Simulation summary

hybrid DFT (HSE06) predicts that Rb2NaInI3Cl [Pm] (remark: doubtful: the cell and its end members may not have kept one structure) has a formation energy referenced to the P2/m phases of Rb2NaInI4 and Rb2NaInCl4 of 18.09 meV atom⁻¹.
PET-MAD-S 1.6 (machine-learned potential) predicts that Rb2NaInI2Cl2 [P2/m] (remark: doubtful: the cell and its end members may not have kept one structure) has a formation energy referenced to the P2/m phases of Rb2NaInI4 and Rb2NaInCl4 of 38.29 meV atom⁻¹.
DFT (PBEsol) gives Rb2NaInICl3 [Pm] (remark: doubtful: the cell and its end members may not have kept one structure) a formation energy referenced to the P2/m phases of Rb2NaInI4 and Rb2NaInCl4 of 9.687 meV atom⁻¹.